Calculated properties

substrate-free Hf0.5Zr0.5O2 film 8 cation layers thick, cut parallel to the (100) plane of the tetragonal P42/nmc crystal, 3 HF adsorbed on each side of the slab per 37 Å² cell, Hf and Zr on alternating planes, indexed to a 3.6 × 3.6 × 5.2 Å bulk cell / r2SCAN+rVV10 (remark: not checked against measurements; it may have no barrier to the lower form; sensitive to the arrangement of H; only metastable) / effective coordination number (ECoN) of cation layer 1 from the higher-vacuum-level surface: 5.8 / effective coordination number (ECoN) of cation layer 2 from the higher-vacuum-level surface: 7.0 / effective coordination number (ECoN) of cation layer 3 from the higher-vacuum-level surface: 6.9 / effective coordination number (ECoN) of cation layer 4 from the higher-vacuum-level surface: 6.7 / effective coordination number (ECoN) of cation layer 5 from the higher-vacuum-level surface: 6.4 / effective coordination number (ECoN) of cation layer 6 from the higher-vacuum-level surface: 6.5